Calculated properties

CaPtAl (P4/nmm)
functional: r2SCAN
E_form: -1.03 eV per atom

SrRh2Sn2 (I4/mmm, No. 139)
functional: WC
remark: doubtful: it includes the strain energy of another functional's geometry
E_form: -0.63 eV per atom